Compound & Case & Functional & q$_{IAO}$(Te) [e] & IAO charge on the L-tartrate ligand [e] & IAO group charge averaged over the hydroxide ligands [e] & net atomic charge of the most positive H from IAO population analysis [e] \\
\hline
aqueous species Te(C$_{4}$H$_{3}$O$_{6}$)(OH)$_{4}$⁻ & octahedral, singlet, ligand bound by 2 alcohol O, protonated at carboxyl O; ligand, in any protonation state: L-tartrate & ωB97M-V/SMD//B3LYP-D4 with no outer waters & 2.77 & -1.94 & -0.46 & 0.425 \\